Simulation summary

Y10Ge3Bi3 in P-62m | r²SCAN | quadrupole coupling size (Bi): 222 MHz | highest NQR line (Bi): 36.8 MHz
EuLaI4 in C2/c | r2SCAN+rVV10 | quadrupole coupling size (Eu): 86.6 MHz | highest NQR line (Eu): 24.8 MHz
LaNiC2 in Amm2 | r²SCAN | quadrupole coupling size (Ni): 11.2 MHz | highest NQR line (Ni): 5.62 MHz | field gradient Vzz (C): -3.35 ×10²¹ V/m² | field gradient's asymmetry (C): 0.25
ScCuSrS3 in C2/m | r²SCAN | quadrupole coupling size (Cu): 11.3 MHz | highest NQR line (Cu): 6.04 MHz | field gradient Vzz (Sc): 1.01 ×10²¹ V/m² | field gradient's asymmetry (Sc): 0.99 | quadrupole coupling size (Sc): 5.35 MHz | highest NQR line (Sc): 1.03 MHz
Al3MoSc2 in R-3m | r²SCAN | quadrupole coupling size (Mo): 0.963 MHz | highest NQR line (Mo): 0.289 MHz | field gradient Vzz (Al): -3.95 ×10²¹ V/m² | field gradient's asymmetry (Al): 0.11 | quadrupole coupling size (Al): 14.0 MHz | highest NQR line (Al): 4.19 MHz
CaIr2GeSi in I4mm | r²SCAN | quadrupole coupling size (Ge): 4.36 MHz | highest NQR line (Ge): 0.726 MHz | field gradient Vzz (Si): 2.02 ×10²¹ V/m² | field gradient's asymmetry (Si): 0.00
InTl3Cs2I6 in C2/m | r2SCAN+rVV10 | quadrupole coupling size (In): 32.1 MHz | highest NQR line (In): 5.33 MHz
MnLiCs2S4 in Fddd | r2SCAN+rVV10 | quadrupole coupling size (Li): 0.049 MHz | highest NQR line (Li): 0.025 MHz | field gradient Vzz (Mn): -0.69 ×10²¹ V/m² | field gradient's asymmetry (Mn): 0.28 | quadrupole coupling size (Mn): 5.54 MHz | highest NQR line (Mn): 1.64 MHz
RuHf3N in Cmcm | r²SCAN | quadrupole coupling size (N): 0.370 MHz | highest NQR line (N): 0.337 MHz
MnZrAs in Pnma | r²SCAN | quadrupole coupling size (Mn): 15.0 MHz | highest NQR line (Mn): 4.29 MHz | field gradient Vzz (As): 4.38 ×10²¹ V/m² | field gradient's asymmetry (As): 0.55 | quadrupole coupling size (As): 32.9 MHz | highest NQR line (As): 17.3 MHz
C18H18AuN6NaO2S6 in P-1 | r2SCAN+rVV10 | quadrupole coupling size (O): 8.42 MHz | highest NQR line (O): 2.46 MHz
Au6TiMg in C2/m | r²SCAN | quadrupole coupling size (Ti): 10.5 MHz | highest NQR line (Ti): 2.16 MHz
Sc6PdSb2 in P-62m | r²SCAN | quadrupole coupling size (Sb): 13.8 MHz | highest NQR line (Sb): 4.15 MHz
Li3CrV2Se6 in C2/m | r²SCAN | quadrupole coupling size (V): 3.13 MHz | highest NQR line (V): 0.653 MHz
InNa2CsBr6 in R3 | r2SCAN+rVV10 | quadrupole coupling size (In): 23.8 MHz | highest NQR line (In): 3.96 MHz
WCaBaF7 in P2_1/c | r2SCAN+U | quadrupole coupling size (Ca): 1.56 MHz | highest NQR line (Ca): 0.318 MHz | field gradient Vzz (W): -7.19 ×10²¹ V/m² | field gradient's asymmetry (W): 0.85
CoRbBr3 in P6_3/mmc | r2SCAN+U+rVV10 | quadrupole coupling size (Co): 82.6 MHz | highest NQR line (Co): 17.7 MHz | field gradient Vzz (Br): -16.4 ×10²¹ V/m² | field gradient's asymmetry (Br): 0.49 | quadrupole coupling size (Br): 122 MHz | highest NQR line (Br): 63.7 MHz
Pd14TaSc in P4/mmm | r²SCAN | quadrupole coupling size (Ta): 469 MHz | highest NQR line (Ta): 101 MHz
ZnNi9Mo2 in P4/mmm | r²SCAN | quadrupole coupling size (Zn): 1.83 MHz | highest NQR line (Zn): 0.548 MHz
MnCoO4 in P-1 | r2SCAN+U | quadrupole coupling size (Mn): 11.9 MHz | highest NQR line (Mn): 3.57 MHz
InRbP2Se7 in C2 | r2SCAN+rVV10 | quadrupole coupling size (In): 46.3 MHz | highest NQR line (In): 7.63 MHz | field gradient Vzz (P): 2.69 ×10²¹ V/m² | field gradient's asymmetry (P): 0.16
ScMg2Bi in P4/mmm | r²SCAN | quadrupole coupling size (Mg): 7.18 MHz | highest NQR line (Mg): 2.11 MHz | field gradient Vzz (Bi): 38.7 ×10²¹ V/m² | field gradient's asymmetry (Bi): 0.00 | quadrupole coupling size (Bi): 395 MHz | highest NQR line (Bi): 65.8 MHz
Sr2NaRbBr6 in R3 | r2SCAN+rVV10 | quadrupole coupling size (Na): 0.184 MHz | highest NQR line (Na): 0.092 MHz
(C4H10N2)(C6H6O2) in P-1 | r2SCAN+rVV10 | quadrupole coupling size (N): 4.38 MHz | highest NQR line (N): 3.53 MHz